Calculated properties

formula & space group & case & functional & remark & density of states within about 0.2 eV of the Fermi level [states/eV per atom] \\
\hline
monoclinic NbHfSe$_{2}$Te$_{2}$ & C2/m & - & SOGGA11 & - & 0.487 \\
TiNiGeSi & Pmn21 & - & optPBE-vdW & - & 0.374 \\
monoclinic SbTeSe$_{3}$ & P2$_{1}$/m & at 1.5 GPa & OFR2 & doubtful: the cell's symmetry or starting geometry may have kept it from a lower structure & 0.385 \\
orthorhombic Al$_{2}$Ni$_{2}$PtCu & Amm2 & - & HISS & - & 0.263 \\